Crystal, Space group, Case, Functional, Result
monoclinic AgAs₃Rb₂Se₆, P2₁/c, point defect Hᵢ, r²SCAN+rVV10 with HSE06 band edges, emission width at 300 K (hole capture at charge 0) 0.36 eV
wolframite InNbO₄, -, point defect Yb_{In}, r²SCAN with HSE06 band edges, emission width at 300 K (hole capture at charge -1) 0.47 eV